Calculated properties

amorphous In-Zn oxide (In:Zn = 1:5), O atom (neighbours Zn at 1.87 Å (which has 5 O), Zn at 1.94 Å (4 O), In at 2.19 Å (5 O), In at 2.32 Å (4 O); 4.29 Å from the defect) at an O vacancy holding one H (charge 0; as H on metal; the missing O was bonded to 2 In and 1 Zn; nearest metals Zn at 2.0 Å, In at 2.1 Å, In at 2.6 Å, Zn at 2.8 Å and Zn at 3.0 Å) | r2SCAN meta-GGA (remark: not checked against measurements; a learned potential made the glass; it may ionize in a larger cell; this form is never the stable one in HSE06) | isotropic hyperfine interaction constant of the ¹⁷O nucleus: -46.2 MHz | ¹⁷O HFC tensor principal value of least magnitude: -37.1 MHz | intermediate-magnitude principal value of the ¹⁷O hyperfine tensor: -37.3 MHz | principal ¹⁷O hyperfine coupling constant of largest magnitude: -64.0 MHz